Computed values

We ran r²SCAN+DMFT at 600 K with a fixed double counting, paramagnetic on NbFeSn (F-43m) (double counting: fixed, kelvin: 600) and found that its Eg (DMFT, paramagnetic) is 0.0 eV, its max. long-lived local moment mz (DMFT, PM phase) is 1.00 μB and its largest instantaneous local magnetic moment along one axis from DMFT is 1.91 μB.